- monoclinic FeCo4Pd [P2/m, no. 10]: r2SCAN meta-GGA (remark: without LO-TO splitting) highest phonon wavenumber at q = 0 (without LO–TO splitting) 301 cm-1